Calculated properties

Within r2SCAN+rVV10, As<sub>2</sub>PSb (space group Pm) is found to have an rms vibrational amplitude of Sb in the a direction at 298 K of 0.130 angstrom, a root-mean-square displacement of antimony atoms along b at 298 K of 0.100 angstrom, an rms vibrational amplitude of antimony in the c direction at 298 K of 0.108 angstrom, an rms vibrational amplitude of As in the a direction at 298 K of 0.148 angstrom, a root-mean-square displacement of arsenic atoms along b at 298 K of 0.102 angstrom and an rms vibrational amplitude of arsenic in the c direction at 298 K of 0.109 angstrom. Cu<sub>2</sub>HgSSe<sub>3</sub>Si (space group Cm) was studied in r²SCAN, where its rms vibrational amplitude of Si in the a direction at 298 K equals 0.091 angstrom, its root-mean-square displacement of silicon atoms along b at 298 K equals 0.090 angstrom, its rms vibrational amplitude of silicon in the c direction at 298 K equals 0.090 angstrom, its rms vibrational amplitude of Se in the a direction at 298 K equals 0.105 angstrom, its root-mean-square displacement of selenium atoms along b at 298 K equals 0.099 angstrom and its rms vibrational amplitude of selenium in the c direction at 298 K equals 0.106 angstrom. Within r²SCAN, CuGaSe<sub>3</sub>Zn (space group Cm) is found to have an rms vibrational amplitude of Ga in the a direction at 298 K of 0.097 angstrom, a root-mean-square displacement of gallium atoms along b at 298 K of 0.101 angstrom, an rms vibrational amplitude of gallium in the c direction at 298 K of 0.102 angstrom, an rms vibrational amplitude of Se in the a direction at 298 K of 0.095 angstrom, a root-mean-square displacement of selenium atoms along b at 298 K of 0.098 angstrom and an rms vibrational amplitude of selenium in the c direction at 298 K of 0.097 angstrom. Within r²SCAN, CdS<sub>2</sub>Zn (space group Cm) is found to have an rms vibrational amplitude of S in the a direction at 298 K of 0.104 angstrom, a root-mean-square displacement of sulfur atoms along b at 298 K of 0.105 angstrom and an rms vibrational amplitude of sulfur in the c direction at 298 K of 0.104 angstrom. Within r2SCAN+rVV10, Pd(AsF6)2 (space group P-1) is found to have an rms vibrational amplitude of F in the a direction at 298 K of 0.145 angstrom, a root-mean-square displacement of fluorine atoms along b at 298 K of 0.165 angstrom and an rms vibrational amplitude of fluorine in the c direction at 298 K of 0.145 angstrom. Within r²SCAN, Cu<sub>2</sub>S<sub>3</sub>SiTeZn (space group Cm) is found to have an rms vibrational amplitude of Cu in the a direction at 298 K of 0.119 angstrom, a root-mean-square displacement of copper atoms along b at 298 K of 0.128 angstrom, an rms vibrational amplitude of copper in the c direction at 298 K of 0.116 angstrom, an rms vibrational amplitude of Zn in the a direction at 298 K of 0.103 angstrom, a root-mean-square displacement of zinc atoms along b at 298 K of 0.113 angstrom and an rms vibrational amplitude of zinc in the c direction at 298 K of 0.108 angstrom. Within r²SCAN, O<sub>8</sub>PtRbS<sub>2</sub> (space group P-1) is found to have an rms vibrational amplitude of Rb in the a direction at 298 K of 0.146 angstrom, a root-mean-square displacement of rubidium atoms along b at 298 K of 0.153 angstrom, an rms vibrational amplitude of rubidium in the c direction at 298 K of 0.152 angstrom, an rms vibrational amplitude of Pt in the a direction at 298 K of 0.092 angstrom, a root-mean-square displacement of platinum atoms along b at 298 K of 0.112 angstrom and an rms vibrational amplitude of platinum in the c direction at 298 K of 0.107 angstrom. Within r²SCAN, NaInGe2O6 (space group C2/c) is found to have an rms vibrational amplitude of Na in the a direction at 298 K of 0.162 angstrom, a root-mean-square displacement of sodium atoms along b at 298 K of 0.118 angstrom, an rms vibrational amplitude of sodium in the c direction at 298 K of 0.127 angstrom, an rms vibrational amplitude of In in the a direction at 298 K of 0.071 angstrom, a root-mean-square displacement of indium atoms along b at 298 K of 0.075 angstrom and an rms vibrational amplitude of indium in the c direction at 298 K of 0.070 angstrom. Within r²SCAN, Na2SO4 (space group Cmcm) is found to have an rms vibrational amplitude of Na in the a direction at 298 K of 0.175 angstrom, a root-mean-square displacement of sodium atoms along b at 298 K of 0.120 angstrom, an rms vibrational amplitude of sodium in the c direction at 298 K of 0.123 angstrom, an rms vibrational amplitude of S in the a direction at 298 K of 0.088 angstrom, a root-mean-square displacement of sulfur atoms along b at 298 K of 0.091 angstrom and an rms vibrational amplitude of sulfur in the c direction at 298 K of 0.094 angstrom. Within r²SCAN, YP3O9 (space group Cc) is found to have an rms vibrational amplitude of O in the a direction at 298 K of 0.127 angstrom, a root-mean-square displacement of oxygen atoms along b at 298 K of 0.129 angstrom and an rms vibrational amplitude of oxygen in the c direction at 298 K of 0.130 angstrom. Ag2TeSeS2 (space group Cc) was studied in r2SCAN+rVV10, where its rms vibrational amplitude of Se in the a direction at 298 K equals 0.124 angstrom, its root-mean-square displacement of selenium atoms along b at 298 K equals 0.134 angstrom, its rms vibrational amplitude of selenium in the c direction at 298 K equals 0.152 angstrom, its rms vibrational amplitude of S in the a direction at 298 K equals 0.141 angstrom, its root-mean-square displacement of sulfur atoms along b at 298 K equals 0.131 angstrom and its rms vibrational amplitude of sulfur in the c direction at 298 K equals 0.161 angstrom. Within r²SCAN, Al<sub>4</sub>As<sub>4</sub>CdSe (space group R3m) is found to have an rms vibrational amplitude of cadmium in the c direction at 298 K of 0.112 angstrom, a √⟨u_⊥c²⟩ of Cd at 298 K of 0.139 angstrom, an rms vibrational amplitude of aluminum in the c direction at 298 K of 0.095 angstrom, a √⟨u_⊥c²⟩ of Al at 298 K of 0.095 angstrom, an rms vibrational amplitude of arsenic in the c direction at 298 K of 0.091 angstrom and a √⟨u_⊥c²⟩ of As at 298 K of 0.090 angstrom. Ga<sub>2</sub>Mg<sub>3</sub>Se<sub>6</sub> (space group R3) was studied in r2SCAN+rVV10, where its rms vibrational amplitude of magnesium in the c direction at 298 K equals 0.130 angstrom, its √⟨u_⊥c²⟩ of Mg at 298 K equals 0.124 angstrom, its rms vibrational amplitude of gallium in the c direction at 298 K equals 0.109 angstrom, its √⟨u_⊥c²⟩ of Ga at 298 K equals 0.115 angstrom, its rms vibrational amplitude of selenium in the c direction at 298 K equals 0.113 angstrom and its √⟨u_⊥c²⟩ of Se at 298 K equals 0.118 angstrom. MgGeN2 (space group Cm) was studied in r²SCAN, where its rms vibrational amplitude of Mg in the a direction at 298 K equals 0.072 angstrom, its root-mean-square displacement of magnesium atoms along b at 298 K equals 0.071 angstrom, its rms vibrational amplitude of magnesium in the c direction at 298 K equals 0.067 angstrom, its rms vibrational amplitude of Ge in the a direction at 298 K equals 0.056 angstrom, its root-mean-square displacement of germanium atoms along b at 298 K equals 0.057 angstrom and its rms vibrational amplitude of germanium in the c direction at 298 K equals 0.057 angstrom. As<sub>3</sub>Ge<sub>2</sub>Mg<sub>2</sub>P (space group C2) was studied in r²SCAN, where its rms vibrational amplitude of As in the a direction at 298 K equals 0.102 angstrom, its root-mean-square displacement of arsenic atoms along b at 298 K equals 0.094 angstrom, its rms vibrational amplitude of arsenic in the c direction at 298 K equals 0.094 angstrom, its rms vibrational amplitude of P in the a direction at 298 K equals 0.093 angstrom, its root-mean-square displacement of phosphorus atoms along b at 298 K equals 0.092 angstrom and its rms vibrational amplitude of phosphorus in the c direction at 298 K equals 0.095 angstrom. Within r2SCAN+U, CrF<sub>6</sub>In<sub>3</sub> (space group R-3) is found to have an rms vibrational amplitude of indium in the c direction at 298 K of 0.235 angstrom, a √⟨u_⊥c²⟩ of In at 298 K of 0.156 angstrom, an rms vibrational amplitude of chromium in the c direction at 298 K of 0.143 angstrom, a √⟨u_⊥c²⟩ of Cr at 298 K of 0.114 angstrom, an rms vibrational amplitude of fluorine in the c direction at 298 K of 0.190 angstrom and a √⟨u_⊥c²⟩ of F at 298 K of 0.153 angstrom.